DFT results

Formula & Space group & System & Method & Remark & Result \\
\hline
alpha-quartz silica & P3₂21 & defect pair of a substitutional phosphorus impurity at the silicon site and a silicon vacancy, total magnetic moment 1 μB for q = 0 and 0 μB for q = -1, metastable configuration at q = -1 & HISS & - & mass-weighted displacement ΔQ between the charge states (0/-1) 6.85 amu^½ Å; largest displacement of an atom between the charge states (0/-1) 0.98 Å \\
bixbyite yttria & - & substitutional iron impurity at the yttrium site, Y site type: 6 × O at mean 2.28 Å, spin polarization 4 μB at q = +1 and 5 μB at q = 0 & DD-r2SCAN & - & mass-weighted displacement ΔQ between the charge states (+1/0) 2.26 amu^½ Å; largest displacement of an atom between the charge states (+1/0) 0.19 Å \\
zinc-blende silicon carbide & - & substitutional tungsten impurity at the silicon site, μ_tot(q = +2) = 0 μB, μ_tot(q = +1) = 1 μB & HSE06 & - & mass-weighted displacement ΔQ between the charge states (+2/+1) 0.59 amu^½ Å; largest displacement of an atom between the charge states (+2/+1) 0.05 Å \\
rutile (titanium dioxide) & - & substitutional gold impurity at the titanium site, μ_tot(q = -1) = 0 μB, μ_tot(q = -2) = 1 μB & HISS & depends on the cell's size; a lower state was found & mass-weighted displacement ΔQ between the charge states (-1/-2) 1.68 amu^½ Å; largest displacement of an atom between the charge states (-1/-2) 0.16 Å \\
β-silicon nitride & - & substitutional carbon impurity at the silicon site, μ_tot(q = 0) = 0 μB, μ_tot(q = -1) = 1 μB & r2SCAN & one charge is never the lowest (negative U) & mass-weighted displacement ΔQ between the charge states (0/-1) 3.16 amu^½ Å; largest displacement of an atom between the charge states (0/-1) 0.47 Å \\
w-aluminum nitride & - & defect pair of a substitutional boron impurity at the aluminum site and a nitrogen vacancy, μ_tot(q = +2) = 1 μB, μ_tot(q = +1) = 0 μB & HSE06 & - & mass-weighted displacement ΔQ between the charge states (+2/+1) 2.40 amu^½ Å; largest displacement of an atom between the charge states (+2/+1) 0.35 Å \\
beta-gallium(III) oxide & - & defect pair of a substitutional carbon impurity at the oxygen site and an oxygen vacancy, on O bonded to 3 Ga at 1.91 Å on average and O bonded to 4 Ga at 2.01 Å on average, magnetization 1 μB per cell at charge +1 and 0 μB per cell at charge 0, not the lowest-energy form at charge 0 & r2SCAN & one charge is never the lowest (negative U) & mass-weighted displacement ΔQ between the charge states (+1/0) 3.69 amu^½ Å; largest displacement of an atom between the charge states (+1/0) 0.42 Å \\
HfZrO4 & Pc & interstitial O, net spin 0 μB at charge +2 and 1 μB at charge +1, in a metastable form at charge +1 & r2SCAN & one charge is never the lowest (negative U) & mass-weighted displacement ΔQ between the charge states (+2/+1) 3.85 amu^½ Å; largest displacement of an atom between the charge states (+2/+1) 0.43 Å \\
diamond cubic silicon & Fd3̄m & defect pair of a bismuth substitutional and a carbon substitutional, μ_tot(q = +1) = 0 μB, μ_tot(q = 0) = 1 μB & HISS & - & mass-weighted displacement ΔQ between the charge states (+1/0) 2.00 amu^½ Å; largest displacement of an atom between the charge states (+1/0) 0.34 Å \\
hafnia (HfO₂) & Pca2₁ & oxygen interstitial, μ_tot(q = -1) = 1 μB, μ_tot(q = -2) = 0 μB & HISS & one charge is never the lowest (negative U) & mass-weighted displacement ΔQ between the charge states (-1/-2) 3.68 amu^½ Å; largest displacement of an atom between the charge states (-1/-2) 0.28 Å \\
wurtzite gallium nitride & - & defect pair of a substitutional silicon impurity at the gallium site and a gallium vacancy, μ_tot(q = -1) = 1 μB, μ_tot(q = -2) = 0 μB & HSE06 & - & mass-weighted displacement ΔQ between the charge states (-1/-2) 1.68 amu^½ Å; largest displacement of an atom between the charge states (-1/-2) 0.10 Å \\
IGZO (InGaZnO₄) & P2/m & defect pair of a substitutional magnesium impurity at the zinc site and a zinc vacancy, cation-ordered structure, total magnetic moment 1 μB for q = +1 and 0 μB for q = 0 & r2SCAN & one charge is never the lowest (negative U); the spin is unsure & mass-weighted displacement ΔQ between the charge states (+1/0) 3.44 amu^½ Å; largest displacement of an atom between the charge states (+1/0) 0.31 Å \\
rutile SnO2 & P42/mnm & Fe on Sn's site, net spin 3 μB at charge +1 and 4 μB at charge 0 & DD-r2SCAN & - & mass-weighted displacement ΔQ between the charge states (+1/0) 1.39 amu^½ Å; largest displacement of an atom between the charge states (+1/0) 0.13 Å \\
zinc-blende indium phosphide & F4̄3m & substitutional palladium impurity at the indium site, μ_tot(q = 0) = 3 μB, μ_tot(q = -1) = 2 μB & HISS & the spin is unsure & mass-weighted displacement ΔQ between the charge states (0/-1) 2.62 amu^½ Å; largest displacement of an atom between the charge states (0/-1) 0.12 Å \\
H_i in the interface region of Al₂O₃ on In-terminated InP(001) & - & 4.4 Å into the amorphous Al2O3 from interface 1, the upper cation-terminated (001) face of InP against Al2O3, bonded to 1 O at charge +1, bonded to 2 Al at charge -1 & HSE06 & one site in one model; one charge is only metastable; its depth differs with its charge; this method missed its lab check; includes rebonding & mass-weighted displacement ΔQ between the charge states (+1/0) 7.8 amu^½ Å \\
zinc-blende gallium phosphide & - & substitutional hafnium impurity at the gallium site, μ_tot(q = 0) = 1 μB, μ_tot(q = -1) = 2 μB & r2SCAN & - & mass-weighted displacement ΔQ between the charge states (0/-1) 1.01 amu^½ Å; largest displacement of an atom between the charge states (0/-1) 0.04 Å \\
H interstitial near the polar-face interfaces of SiO₂ on 4H-SiC, model 3 & - & a-SiO₂ on 4H-SiC(0001), Si face, interface 1, 5.0 Å into the SiO₂, neighbours 1 O at q = +1, 1 Si at q = -1 & HSE06 & one site in one model; this method missed its lab check; includes rebonding & mass-weighted displacement ΔQ between the charge states (+1/-1) 9.5 amu^½ Å \\
monoclinic zirconium dioxide & P2₁/c & substitutional carbon impurity at the oxygen site, O site type: 3 × Zr at mean 2.09 Å, spin polarization 0 μB at q = +6 and 1 μB at q = +5 & DD-r2SCAN & it has rearranged away from the named sites; one charge is never the lowest (negative U); an unsure charge correction & mass-weighted displacement ΔQ between the charge states (+6/+5) 2.48 amu^½ Å; largest displacement of an atom between the charge states (+6/+5) 0.26 Å \\
antiferrodistortive STO & - & substitutional gold impurity at the titanium site, μ_tot(q = -1) = 0 μB, μ_tot(q = -2) = 1 μB & DD-r2SCAN & one charge is never the lowest (negative U); depends on the cell's size; may include a distortion of the host itself & mass-weighted displacement ΔQ between the charge states (-1/-2) 1.96 amu^½ Å; largest displacement of an atom between the charge states (-1/-2) 0.15 Å \\
fluorite calcium fluoride & - & fluorine interstitial, μ_tot(q = 0) = 1 μB, μ_tot(q = -1) = 0 μB & r2SCAN & - & mass-weighted displacement ΔQ between the charge states (0/-1) 3.04 amu^½ Å; largest displacement of an atom between the charge states (0/-1) 0.25 Å \\
diamond (carbon) & - & defect pair of the vacancy and the vacancy, μ_tot(q = +2) = 0 μB, μ_tot(q = +1) = 1 μB & r2SCAN & one charge would lose its carrier to a band & mass-weighted displacement ΔQ between the charge states (+2/+1) 0.38 amu^½ Å; largest displacement of an atom between the charge states (+2/+1) 0.03 Å \\
vacant oxygen site near the boundary between amorphous SiO₂ and the (2̄01) face of β-phase Ga₂O₃ & - & 1.2 Å into the β-Ga2O3 from interface 2, at a site bonded to 3 Ga + 1 Si & HSE06 & one site in one model; not converged with the cell's size; this method missed its lab check; includes rebonding & mass-weighted displacement ΔQ between the charge states (+2/0) 13.0 amu^½ Å \\
α-aluminum oxide & - & defect pair of a substitutional fluorine impurity at the oxygen site and an oxygen vacancy, total magnetic moment 0 μB for q = +3 and 1 μB for q = +2, metastable configuration at q = +2 & HSE06 & the pair isn't bound at some charges & mass-weighted displacement ΔQ between the charge states (+3/+2) 2.11 amu^½ Å; largest displacement of an atom between the charge states (+3/+2) 0.23 Å \\
bixbyite indium(III) oxide & Ia3̄ & defect pair of a substitutional nitrogen impurity at the oxygen site and an oxygen vacancy, total magnetic moment 0 μB for q = +3 and 1 μB for q = +2, metastable configuration at q = +2 & DD-r2SCAN & one charge is never the lowest (negative U); the pair isn't bound at some charges & mass-weighted displacement ΔQ between the charge states (+3/+2) 2.61 amu^½ Å; largest displacement of an atom between the charge states (+3/+2) 0.14 Å \\